First-principles data

crystal & symmetry & case & theory & remark & result & expt. \\
\hline
B$_{6}$P$_{5}$N & P31m, No. 157 & - & HSE06@PBE & - & calculated energy gap 1.68 eV & - \\
InGa$_{3}$Se$_{3}$S & P3m1, No. 156 & - & vdW-DF & - & calculated largest energy gap near the Fermi level 0.874 eV; calculated E$_{gap}$ (HOMO-LUMO) 0.874 eV & - \\
germanium(II) selenide & - & two-dimensional structure & HSE06@PBE & - & calculated energy gap 1.39 eV & - \\
barium disulfide & C2/c, No. 15 & (010) surface, 9.6 Å slab & rVV10 & - & CBM depth below vacuum 2.83 eV & - \\
lithium tantalum niobium oxide Li$_{2}$TaNbO$_{6}$ & R3, No. 146 & - & PET-MAD-S 1.6 (machine-learned potential) & - & cell volume per atom 10.5 Å³/atom & - \\
tin platinum sulfide SnPtS$_{4}$ & - & two-dimensional structure & r2SCAN & - & ionisation energy 6.44 eV & - \\
gallium aluminum nitride GaAlN$_{2}$ & P3m1, No. 156 & (11$\bar{2}$0) surface, 6.3 Å slab & PBE+D3(BJ) & doubtful: it includes the strain energy of another functional's geometry & specific surface energy 2.33 J m⁻² & - \\
zinc monosulfide & Cm, No. 8 & neutral $\mathrm{Vac_{S}}$ center (site 4 of 5), 30-atom supercell, Zn-rich conditions & PET-OMat-S (machine-learned potential) & - & formation energy 1.99 eV & - \\
m-hafnium(IV) oxide & - & (001) surface, 7.8 Å slab & HSE06 & - & calculated energy gap 5.85 eV & bulk HfO2 (monoclinic, P21/c): band gap = 5.8 eV \\
MoSiC$_{2}$ & R3m, No. 160 & neutral $\mathrm{Mo_{i}}$ center, 28-atom host supercell, chemical potentials taken from the elemental phases & PBEsol & - & formation energy 2.17 eV & - \\
Sb$_{4}$Se$_{3}$S$_{3}$ & - & two-dimensional structure & SCAN & doubtful: it includes the strain energy of another functional's geometry & mixing enthalpy ΔH$_{mix}$ with respect to Sb$_{2}$S$_{3}$ and Sb$_{2}$Se$_{3}$ in the same 2D structure 7.675 meV atom⁻¹ & - \\
gallium sesquitelluride & Cc, No. 9 & (010) surface, 6.4 Å slab & HSE06@PBE & - & calculated E$_{g}$^dir 1.571 eV & - \\
Ni & Fm-3m & (110) surface, 3.7 Å film & PBE & - & N(E) within ~0.2 eV of E$_{F}$ 1.797 states/eV per atom; spin polarization near E$_{F}$ -81.54 %; maximum local spin moment 0.818 μ_B & - \\
K$_{2}$ClBr & R$\bar{3}$m, No. 166 & $\mathrm{S_{Cl}}$ center, 1 in every 7 substituted & HSE06+D3(BJ) & - & calculated largest energy gap near the Fermi level 2.883 eV; calculated E$_{gap}$ (HOMO-LUMO) 2.087 eV; total spin moment per cell 1 μ_B; maximum local spin moment 0.514 μ_B & - \\
indium gallium arsenide InGaAs$_{2}$ & Cm, No. 8 & (010) surface, 10.4 Å slab & PBE & doubtful: it includes the strain energy of another functional's geometry & specific surface energy 0.49 J m⁻² & - \\
Ga$_{2}$BAsSb$_{2}$ & Imm2, No. 44 & (100) surface, 5.9 Å slab & r2SCAN & doubtful: it includes the strain energy of another functional's geometry & specific surface energy 0.56 J m⁻² & - \\
niobium(IV) selenide & P6$_{3}$/mmc, No. 194 & two-dimensional structure, layer count 2 & PBE+D3(BJ) & doubtful & energy of cleavage 0.66 J m⁻² & - \\
tantalum monoarsenide & I4$_{1}$md, No. 109 & (100) surface, 3.4 Å slab & PBEsol & - & ionisation energy 4.98 eV & - \\
SnHgSe2 & Cm & sheet, 1 layer & PBE+D3(BJ) & - & mean NN distance 2.634 Å; distance between the outermost atomic planes 3.522 Å; unit-cell edge length a 3.970 Å; lattice parameter b 11.15 Å & - \\
CSi$_{2}$ & Imm2, No. 44 & (100) surface, 9.7 Å slab & RPBE & - & CBM depth below vacuum 4.70 eV & - \\
ThCr2Si2-type BaCo2As2 & I4/mmm & - & PBE & - & N(E) within ~0.4 eV of E$_{F}$ 0.779 states/eV per atom; spin polarization near E$_{F}$ 17.31 %; maximum local spin moment 0.488 μ_B & - \\
potassium sodium palladium hydride KNaPdH$_{4}$ & I$\bar{4}$m2, No. 119 & - & HSEsol & doubtful: it includes the strain energy of another functional's geometry & mixing enthalpy with respect to I4/mmm Na$_{2}$PdH$_{4}$ and I4/mmm K$_{2}$PdH$_{4}$ 27.59 meV atom⁻¹ & - \\
Si2CGe & Cm & neutral Si vacancy (site 6 of 6), 24-atom cell, from the pure elements & PBEsol & - & formation energy 1.55 eV & - \\
cobalt metal & Fm$\bar{3}$m, No. 225 & - & PBEsol & - & unit-cell edge length a 3.466 Å; density 9.398 g/cm³; mean NN distance 2.451 Å; shortest nearest-neighbor distance 2.451 Å & a = 3.544 Å (αCo (fcc)), density = 8.7 g/cm³ (β, 293 K) \\